Calculated properties

According to PBE0-D3(BJ)//ωB97X-D3(BJ), the gas-phase dissociative ionization e⁻ + IrF2(OH) → IrF2 + OH⁺ + 2 e⁻ (remark: not checked against measurements) has a thermochemical threshold energy at 0 K of 15.55 eV.

According to r²SCAN-D4//ωB97X-D3(BJ), H atom elimination from Hf(O)H2 upon gas-phase electron capture to leave the Hf(O)H⁻ anion (remark: not checked against measurements) has a thermochemical threshold energy at 0 K of 1.68 eV.

According to ωB97M-V//ωB97X-D3(BJ), the gas-phase dissociative electron attachment e⁻ + IrCp(thf) → Ir(thf)⁻ (as loosely held pieces) + Cp (thf: tetrahydrofuran) (remark: not checked against measurements; a ground state's spin is unsure) has a thermochemical threshold energy at 0 K of 2.34 eV.

At the r²SCAN-D4//ωB97X-D3(BJ) level, the gas-phase ion-pair formation e⁻ + APTES → Si(OEt)3⁻ + NH2CH2CH2CH2⁺ (rearranged) + e⁻ (parent molecule: (3-aminopropyl)triethoxysilane) (remark: not checked against measurements) shows a thermochemical threshold energy at 0 K of 8.38 eV.

At the CCSD(T)//ωB97X-D3(BJ) level, the gas-phase ion-pair formation e⁻ + GaMe3(OH2) → GaMe3⁻ + H2O⁺ + e⁻ (remark: not checked against measurements) shows a thermochemical threshold energy at 0 K of 13.04 eV.

According to PBE0-D3(BJ)//ωB97X-D3(BJ), the gas-phase dissociative ionization e⁻ + ZrCp(OH)2 → Zr(OH)2 + Cp⁺ + 2 e⁻ (remark: not checked against measurements; a ground state's spin is unsure) has a thermochemical threshold energy at 0 K of 12.76 eV.

According to CCSD(T)//ωB97X-D3(BJ), the gas-phase dissociative ionization e⁻ + SiMe3(NHMe) → SiMe3⁺ + NHMe + 2 e⁻ (remark: not checked against measurements) has a thermochemical threshold energy at 0 K of 10.64 eV.

According to ωB97M-V//ωB97X-D3(BJ), the gas-phase ion-pair formation e⁻ + Rh(NMe2) → Rh⁺ + NMe2⁻ + e⁻ (remark: not checked against measurements; an atom's spin-orbit lowering may be too small) has a thermochemical threshold energy at 0 K of 8.95 eV.